Compound; Symmetry; System; Method; Result
trigonal gallium aluminum nitride (GaAl2N3); #156; carbon-for-nitrogen substitution (site 2 of 6), x_C = 4.17%; DFT-PBEsol; "unit-cell edge length a 3.139 Å; unit cell dimension c 15.26 Å; average distance from the dopant site to its 4 nearest neighbors 1.955 Å; volume change per atom 0.775 %"
monoclinic titanium platinum silicide (TiPtSi2); #6; gold-for-platinum substitution (site 2 of 4), 1 out of 8; DFT-PBEsol; "unit-cell edge length a 5.593 Å; b lattice parameter 3.396 Å; unit cell dimension c 12.86 Å; average distance from the dopant site to its 10 nearest neighbors 2.727 Å; volume change per atom 0.665 %"